Computed values

- chalcopyrite magnesium silicon nitride, (001)-plane biaxial strain: +2.4%: GGA-PBEsol E_strain 5.532 meV per atom, average in-plane stress (tensile positive) 3.527 GPa
- Ba1 La1 Mn2 S5 (P4/mmm, #123), (001)-plane biaxial strain: +0.75%: MACE-MPA-0 (machine-learned potential) E_strain 1.123 meV per atom, average in-plane stress (tensile positive) 1.048 GPa
- antimony telluride (Sb2Te3) (R-3c, #167), uniaxial strain ε = -1% along [1-100]: SevenNet-l3i5 (machine-learned potential) E_strain -1.463 meV per atom, applied uniaxial stress (σ > 0 for tension) 0.150 GPa
- Pd2 Pt1 W1 (I4/mmm, #139), (001)-plane biaxial strain: +1.5%: EAM (force field) E_strain 2.663 meV per atom, average in-plane stress (tensile positive) 1.679 GPa
- Ba4Hf3O10 (I4/mmm), -2% uniaxial strain along [001]: r²SCAN E_strain 4.896 meV per atom, applied uniaxial stress (σ > 0 for tension) -4.999 GPa
- Al1 Ga3 In1 Sb5 (Cm, #8), uniaxial strain ε = -1.5% along [1-100]: PET-MAD-S 1.6 (machine-learned potential) E_strain 1.529 meV per atom, applied uniaxial stress (σ > 0 for tension) -1.047 GPa
- Al5 Hf1 Ni2 (I4/mmm, #139), (001)-plane biaxial strain: -3%: CHGNet 0.3.0 (machine-learned potential) E_strain 6.638 meV per atom, average in-plane stress (tensile positive) -2.828 GPa
- Co4AgRu5 (P4/mmm), +1% uniaxial strain along [100]: r²SCAN (remark: doubtful) E_strain 0.910 meV per atom, applied uniaxial stress (σ > 0 for tension) 1.922 GPa